Calculated properties

compound  space group  functional  result
InLaAs  I41md  PBE  N(E) within ~0.2 eV of E_F 0.405 states/eV per atom
TaAuLiI6  R3  rev-vdW-DF2  volumetric mass density 6.348 g cm⁻³; mean NN distance 2.748 angstrom; cell length a 7.246 angstrom; c-axis length 19.78 angstrom; average first-shell bond length around the I site 2.839 angstrom